DFT results

Compound; System; Functional; Remark; Charge transition level above the a-InGaZn₄O₇ VBM for +1 → 0, at the fixed geometry of the initial charge state [eV]; Franck-Condon shift in the final state of the +1 → 0 charge transition [eV]; Charge transition level above the a-InGaZn₄O₇ VBM for 0 → +1, at the fixed geometry of the initial charge state [eV]; Franck-Condon shift in the final state of the 0 → +1 charge transition [eV]; ΔQ between the relaxed geometries of charge states +1 and 0 [amu^½ Å]
V_O near the a-Al₂O₃/a-InGaZn₄O₇ interface; 3-coordinated site (all In) in amorphous InGaZn₄O₇, 2.6 Å away from interface 2; HSE06; "one site in one model; a metastable level; the glass itself may hold the carrier; this method missed its lab check; includes rebonding"; 2.91; 0.53; 1.36; 1.02; 6.0